First-principles data

Q: What does HSE06 + spin-orbit coupling give for valence-band holes in SnTeSe4 (P2/m, #10)?
A: The thermopower at 900 K for a doping level of 1e+18 cm⁻³ is 26 μV/K, the thermopower at 900 K for a doping level of 1e+19 cm⁻³ is 78 μV/K, the thermopower at 900 K for a doping level of 1e+20 cm⁻³ is 274 μV/K and the thermopower at 900 K for a doping level of 1e+21 cm⁻³ is 143 μV/K.

Q: What does r2SCAN + spin-orbit coupling give for electrons in AgAlS2 (R-3m)?
A: The thermopower at 900 K for a doping level of 1e+18 cm⁻³ is -663 μV/K, the thermopower at 900 K for a doping level of 1e+19 cm⁻³ is -465 μV/K, the thermopower at 900 K for a doping level of 1e+20 cm⁻³ is -270 μV/K and the thermopower at 900 K for a doping level of 1e+21 cm⁻³ is -104 μV/K.

Q: What does r2SCAN + spin-orbit coupling give for conduction electrons in BiRhS (P213, #198) (remark: The undoped crystal's own electrons and holes change the coefficient by 10 μV/K or more up to 10¹⁹ per cm³ at 600 K and up to 10²⁰ at 900 K, and the second set's often at heavier doping and lower temperature too. Those values, of which some even have their sign reversed, hang on the gap, and on giving electrons and holes the same relaxation time. r2SCAN usually makes a gap too narrow. HSE06 gives these bands a gap of 0.74 eV)?
A: The thermopower at 900 K for a doping level of 1e+18 cm⁻³ is 99 μV/K, the thermopower at 900 K for a doping level of 1e+19 cm⁻³ is 44 μV/K, the thermopower at 900 K for a doping level of 1e+20 cm⁻³ is -282 μV/K and the thermopower at 900 K for a doping level of 1e+21 cm⁻³ is -202 μV/K.

Task: estimate the r2SCAN + spin-orbit coupling result for valence-band holes in Ag3Rh(PO4)2 (C2/m, #12).
Answer: thermopower at 900 K for a doping level of 1e+18 cm⁻³ 794 μV/K, thermopower at 900 K for a doping level of 1e+19 cm⁻³ 598 μV/K, thermopower at 900 K for a doping level of 1e+20 cm⁻³ 400 μV/K and thermopower at 900 K for a doping level of 1e+21 cm⁻³ 205 μV/K

Task: estimate the HSE06 + spin-orbit coupling result for conduction electrons in ScCuSi (P-62m, #189).
Answer: thermopower at 900 K for a doping level of 1e+18 cm⁻³ -14 μV/K, thermopower at 900 K for a doping level of 1e+19 cm⁻³ -14 μV/K, thermopower at 900 K for a doping level of 1e+20 cm⁻³ -15 μV/K and thermopower at 900 K for a doping level of 1e+21 cm⁻³ -12 μV/K

Q: What does HSE06 + spin-orbit coupling give for conduction electrons in orthorhombic BaF2?
A: The thermopower at 900 K for a doping level of 1e+18 cm⁻³ is -635 μV/K, the thermopower at 900 K for a doping level of 1e+19 cm⁻³ is -437 μV/K, the thermopower at 900 K for a doping level of 1e+20 cm⁻³ is -245 μV/K and the thermopower at 900 K for a doping level of 1e+21 cm⁻³ is -85 μV/K.

Q: What does HSE06 + spin-orbit coupling give for conduction electrons in Ba3ZnPtO6 (R-3c, #167) (remark: The electrons are so heavy that they may hop rather than move in bands, which the calculation assumes)?
A: The thermopower at 900 K for a doping level of 1e+18 cm⁻³ is -863 μV/K, the thermopower at 900 K for a doping level of 1e+19 cm⁻³ is -665 μV/K, the thermopower at 900 K for a doping level of 1e+20 cm⁻³ is -467 μV/K and the thermopower at 900 K for a doping level of 1e+21 cm⁻³ is -269 μV/K.

Q: What does HSE06 + spin-orbit coupling give for conduction electrons in Y6UO12 (R-3, #148) (remark: The electrons are so heavy that they may hop rather than move in bands, which the calculation assumes)?
A: The thermopower at 900 K for a doping level of 1e+18 cm⁻³ is -764 μV/K, the thermopower at 900 K for a doping level of 1e+19 cm⁻³ is -565 μV/K, the thermopower at 900 K for a doping level of 1e+20 cm⁻³ is -366 μV/K and the thermopower at 900 K for a doping level of 1e+21 cm⁻³ is -156 μV/K.

Task: estimate the HSE06 + spin-orbit coupling result for conduction electrons in AgMg2InSe4 (I-42m, #121).
Answer: thermopower at 900 K for a doping level of 1e+18 cm⁻³ -418 μV/K, thermopower at 900 K for a doping level of 1e+19 cm⁻³ -227 μV/K and thermopower at 900 K for a doping level of 1e+20 cm⁻³ -82 μV/K

Q: What does r2SCAN + spin-orbit coupling give for conduction electrons in ScIr3B4 (P63/m, #176) (remark: The undoped crystal's own electrons and holes change the coefficient by 10 μV/K or more up to 10²¹ per cm³ at 300 K, up to 10²¹ at 600 K and up to 10²¹ at 900 K, and the second set's often at heavier doping and lower temperature too. Those values, of which some even have their sign reversed, hang on the overlap, and on giving electrons and holes the same relaxation time. r2SCAN can close a real gap. HSE06 gives these bands no gap)?
A: The thermopower at 900 K for a doping level of 1e+18 cm⁻³ is 13 μV/K, the thermopower at 900 K for a doping level of 1e+19 cm⁻³ is 13 μV/K, the thermopower at 900 K for a doping level of 1e+20 cm⁻³ is 11 μV/K and the thermopower at 900 K for a doping level of 1e+21 cm⁻³ is -15 μV/K.

Q: What does HSE06 + spin-orbit coupling give for conduction electrons in cubic carnegieite NaAlSiO4?
A: The thermopower at 900 K for a doping level of 1e+18 cm⁻³ is -551 μV/K, the thermopower at 900 K for a doping level of 1e+19 cm⁻³ is -354 μV/K and the thermopower at 900 K for a doping level of 1e+20 cm⁻³ is -170 μV/K.

Task: estimate the HSE06 + spin-orbit coupling result for conduction electrons in pyrite-type MgTe2.
Answer: thermopower at 900 K for a doping level of 1e+18 cm⁻³ -721 μV/K, thermopower at 900 K for a doping level of 1e+19 cm⁻³ -523 μV/K, thermopower at 900 K for a doping level of 1e+20 cm⁻³ -331 μV/K and thermopower at 900 K for a doping level of 1e+21 cm⁻³ -162 μV/K

Task: estimate the r2SCAN + spin-orbit coupling result for conduction electrons in BaGaH5 (P21, #4).
Answer: thermopower at 900 K for a doping level of 1e+18 cm⁻³ -649 μV/K, thermopower at 900 K for a doping level of 1e+19 cm⁻³ -451 μV/K, thermopower at 900 K for a doping level of 1e+20 cm⁻³ -256 μV/K and thermopower at 900 K for a doping level of 1e+21 cm⁻³ -92 μV/K

Task: estimate the r2SCAN + spin-orbit coupling result for electrons in MgSnP2 (I-42d).
Answer: thermopower at 900 K for a doping level of 1e+18 cm⁻³ -653 μV/K, thermopower at 900 K for a doping level of 1e+19 cm⁻³ -460 μV/K, thermopower at 900 K for a doping level of 1e+20 cm⁻³ -296 μV/K and thermopower at 900 K for a doping level of 1e+21 cm⁻³ -158 μV/K

Q: What does r2SCAN + spin-orbit coupling give for valence-band holes in Bi3AsTe3 (P21/m, #11) (remark: The undoped crystal's own electrons and holes change the coefficient by 10 μV/K or more up to 10²⁰ per cm³ at 300 K, up to 10²¹ at 600 K and up to 10²¹ at 900 K, and the second set's often at heavier doping and lower temperature too. Those values, of which some even have their sign reversed, hang on the overlap, and on giving electrons and holes the same relaxation time. r2SCAN can close a real gap. HSE06 gives these bands no gap)?
A: The thermopower at 900 K for a doping level of 1e+18 cm⁻³ is -106 μV/K, the thermopower at 900 K for a doping level of 1e+19 cm⁻³ is -105 μV/K, the thermopower at 900 K for a doping level of 1e+20 cm⁻³ is -93 μV/K and the thermopower at 900 K for a doping level of 1e+21 cm⁻³ is 48 μV/K.

Task: estimate the HSE06 + spin-orbit coupling result for conduction electrons in C10H18CaO5 (P-1, #2) (remark: The electrons are so heavy that they may hop rather than move in bands, which the calculation assumes).
Answer: thermopower at 900 K for a doping level of 1e+18 cm⁻³ -776 μV/K, thermopower at 900 K for a doping level of 1e+19 cm⁻³ -578 μV/K, thermopower at 900 K for a doping level of 1e+20 cm⁻³ -380 μV/K and thermopower at 900 K for a doping level of 1e+21 cm⁻³ -182 μV/K